Computed values

Q: What does DFT (r2SCAN) give for orthorhombic SrCaTi2O6 (space group Cmcm, No. 63)?
A: The bulk modulus K is 189 GPa.

Task: estimate the DFT-PBEsol result for tetragonal Hf2MoTl (space group P4/mmm, No. 123).
Answer: bulk modulus K 133 GPa

Task: estimate the DFT (r2SCAN) result for monoclinic InCl3 (space group C2/m, No. 12).
Answer: bulk modulus K 12 GPa

Task: estimate the DFT (r2SCAN) result for tetragonal WGe2 (space group I4/mmm, No. 139).
Answer: bulk modulus K 191 GPa

Task: estimate the DFT (r2SCAN) result for La4RuSi5O18 (space group P1).
Answer: bulk modulus K 79 GPa

Task: estimate the r2SCAN+rVV10 result for monoclinic BiRuTe (space group P2_1/c, No. 14).
Answer: bulk modulus K 109 GPa

Q: What does DFT (r2SCAN) give for Ta2Nb3C4 (space group C2/m)?
A: The bulk modulus K is 267 GPa.

Task: estimate the r2SCAN+rVV10 result for cubic Li2CdSn (space group Fm-3m, No. 225).
Answer: bulk modulus K 42 GPa